- monoclinic OsLi$_5$O$_6$ (C2/m): r²SCAN shifted to the HSE06 gap α at 589 nm (direct transitions only) 11 per μm
- orthorhombic TcK$_2$N$_3$ (Cmcm): r²SCAN shifted to the HSE06 gap α at 589 nm (direct transitions only) 17 per μm
- triclinic AsN$_2$H$_6$ (P$\bar{1}$): r²SCAN+rVV10 shifted to the HSE06 gap α at 589 nm (direct transitions only) 4.8 per μm
- monoclinic Fe$_2$KI$_8$ (C2/m): r²SCAN+U+rVV10 shifted to the HSE06 gap α at 589 nm (direct transitions only) 18 per μm